First-principles data

- Ca<sub>5</sub>(HAsO<sub>4</sub>)<sub>2</sub>(AsO<sub>4</sub>)<sub>2</sub>·4H<sub>2</sub>O (space group No. 15): r2SCAN+U, scaled to measurement photoluminescence (PL) emission energy of divalent manganese from r2SCAN with a Hubbard U correction 2.13 eV
- CaTiTeO<sub>6</sub> (space group No. 149): r2SCAN+U, scaled to measurement photoluminescence (PL) emission energy of divalent manganese from r2SCAN with a Hubbard U correction 2.39 eV
- SrCa2(OH)F5 (space group R-3m): r2SCAN+U, scaled to measurement photoluminescence (PL) emission energy of divalent manganese from r2SCAN with a Hubbard U correction 2.39 eV
- Mg<sub>2</sub>CdF<sub>6</sub> (space group No. 60), ion: Mn2+: r2SCAN+U, scaled to measurement photoluminescence (PL) emission energy of divalent manganese from r2SCAN with a Hubbard U correction 2.18 eV
- MgZnGaBr7 (space group Cc): r2SCAN+U, scaled to measurement photoluminescence (PL) emission energy of divalent manganese from r2SCAN with a Hubbard U correction 1.95 eV
- YCuMg<sub>3</sub>S<sub>5</sub> (space group No. 63): r2SCAN+U, scaled to measurement photoluminescence (PL) emission energy of divalent manganese from r2SCAN with a Hubbard U correction 1.78 eV
- Sr2CdWO6 (space group P21/c): r2SCAN+U, scaled to measurement photoluminescence (PL) emission energy of divalent manganese from r2SCAN with a Hubbard U correction 1.77 eV
- Mg<sub>3</sub>HgO<sub>2</sub>F<sub>4</sub> (space group No. 12): r2SCAN+U, scaled to measurement photoluminescence (PL) emission energy of divalent manganese from r2SCAN with a Hubbard U correction 1.67 eV
- MgSn(CO<sub>3</sub>)<sub>2</sub> (space group No. 148): r2SCAN+U, scaled to measurement photoluminescence (PL) emission energy of divalent manganese from r2SCAN with a Hubbard U correction 1.78 eV
- Sr<sub>2</sub>MgTaO<sub>5</sub>F (space group No. 8), ion: Mn2+: r2SCAN+U, scaled to measurement photoluminescence (PL) emission energy of divalent manganese from r2SCAN with a Hubbard U correction 1.64 eV
- MgAs<sub>2</sub>O<sub>6</sub> (space group No. 162): r2SCAN+U, scaled to measurement photoluminescence (PL) emission energy of divalent manganese from r2SCAN with a Hubbard U correction 2.01 eV
- NaAgMgSiO<sub>4</sub> (space group No. 7): r2SCAN+U, scaled to measurement photoluminescence (PL) emission energy of divalent manganese from r2SCAN with a Hubbard U correction 2.45 eV
- warwickite-type MgScO(BO<sub>3</sub>): r2SCAN+U, scaled to measurement photoluminescence (PL) emission energy of divalent manganese from r2SCAN with a Hubbard U correction 1.85 eV
- Ca(BF<sub>4</sub>)<sub>2</sub> (space group No. 142): r2SCAN+U, scaled to measurement photoluminescence (PL) emission energy of divalent manganese from r2SCAN with a Hubbard U correction 2.49 eV
- Mg<sub>2</sub>ZnO<sub>3</sub> (space group No. 36): r2SCAN+U, scaled to measurement photoluminescence (PL) emission energy of divalent manganese from r2SCAN with a Hubbard U correction 2.42 eV
- SrCaW<sub>2</sub>O<sub>8</sub> (space group No. 82): r2SCAN+U, scaled to measurement photoluminescence (PL) emission energy of divalent manganese from r2SCAN with a Hubbard U correction 2.24 eV